* Sn3CuAu4 (P-6m2, hexagonal), neutral point defect Cu_Sn (site 1 of 2), 32-atom cell: HISS density of states within about 0.4 eV of the Fermi level 0.332 states/eV per atom
* Au9MnHf2 (P4/mmm, tetragonal): N12 calculated band gap 0.0 eV